Calculated properties

LAK + Landauer transport run on asymmetric 81° grain boundary (4 -1 -3)/(2 -1 -15) in D023 Al3Zr (remark: the same calculation in r2SCAN missed its lab check on pure metals' clean boundaries; a form of nearly equal energy has another resistance) finished: specific resistance = 3.24 fΩ m², mean electron reflection probability (incident from the (4 -1 -3) grain) = 60.2 %, mean electron reflection probability (incident from the (2 -1 -15) grain) = 50.6 %, Landauer conductance per area = 0.1711 ×10¹⁵ S/m²
PBEsol + Landauer transport run on Σ9 (110) twist grain boundary in bcc Mo (remark: the same calculation in r2SCAN missed its lab check) finished: specific resistance = 1.00 fΩ m², mean electron reflection probability = 54.6 %, Landauer conductance per area = 0.5442 ×10¹⁵ S/m²
PBEsol + Landauer transport run on fcc Cu(111)/CsCl-type NiAl(110) interface, listed from the bottom up, matched at 16:8 surface cells, strained by up to 2.6%, each crystal's close-packed rows turned from the last one's by 10° (remark: the same calculation in r2SCAN missed its lab check on sharp joins of pure metals; an idealized interface) finished: specific resistance = 0.397 fΩ m², mean electron reflection probability (incident from the lower Cu) = 32.0 %, mean electron reflection probability (incident from the upper NiAl) = 28.0 %, Landauer conductance per area = 0.7559 ×10¹⁵ S/m²
PBEsol + Landauer transport run on the Σ9 (110) twist grain boundary in fcc Ir (remark: the same calculation in r2SCAN missed its lab check) finished: specific resistance = 0.539 fΩ m², mean electron reflection probability = 52.2 %, Landauer conductance per area = 0.9700 ×10¹⁵ S/m²
LAK + Landauer transport run on asymmetric 96° grain boundary (1 -13 4)/(-1 5 5) in C49 ZrSi2 (remark: the same calculation in r2SCAN missed its lab check on pure metals' clean boundaries) finished: specific resistance = 3.32 fΩ m², mean electron reflection probability (incident from the (1 -13 4) grain) = 50.5 %, mean electron reflection probability (incident from the (-1 5 5) grain) = 55.8 %, Landauer conductance per area = 0.1599 ×10¹⁵ S/m²
PBEsol + Landauer transport run on Σ43 (335)[1-10] symmetric tilt grain boundary in fcc Rh (remark: the same calculation in r2SCAN missed its lab check; a lower structure may exist) finished: specific resistance = 0.424 fΩ m², mean electron reflection probability = 48.9 %, Landauer conductance per area = 1.155 ×10¹⁵ S/m²
LAK + Landauer transport run on the bcc W(110) / 3 atomic planes of Ta-terminated rock-salt TaN(111) / fcc Cu(111) junction, listed from the bottom up, matched at 10:9:12 surface cells, strained by up to 4.1%, each crystal's close-packed rows turned from the last one's by 0° then 29° (remark: the same calculation in r2SCAN missed its lab check on sharp joins of pure metals; an idealized interface) finished: specific resistance = 3.04 fΩ m², mean electron reflection probability (incident from the lower W) = 67.3 %, mean electron reflection probability (incident from the upper Cu) = 78.5 %, Landauer conductance per area = 0.2394 ×10¹⁵ S/m²
LAK + Landauer transport run on Σ33 (225)[1-10] symmetric tilt grain boundary in CsCl-type NiAl (remark: the same calculation in r2SCAN missed its lab check on pure metals' clean boundaries; a lower structure may exist; may depend on the cell's size) finished: specific resistance = 0.498 fΩ m², mean electron reflection probability = 33.9 %, Landauer conductance per area = 0.6799 ×10¹⁵ S/m²